rigid-ion Morse (force field) run on TiGe3O8 in C2/m, #12, ε_biax = +1% in the (010) plane finished: atomic volume = 9.8 Å3/atom
PBE+D3(BJ) run on TaW2ReS8 in P-6m2 finished: enthalpy of formation = -0.87 eV atom⁻¹
PBEsol run on Ti2HfCN2 in C2/c, #15 finished: atomic volume = 10.3 Å3/atom
PBE run on Al4P2AsSb in P-42m, #111, uniaxial [110] strain of -3.6% finished: atomic volume = 23.2 Å3/atom